First-principles data

We ran r2SCAN on wurtzite zinc sulfide [P6$_3$mc] (uniaxial [0001] strain of +0.5%) and found that its calculated smallest direct gap is 2.857 eV. Measurements on unstrained ZnS (2H, P63mc) find a band gap of 3.91 eV (2 K, gap at Gamma).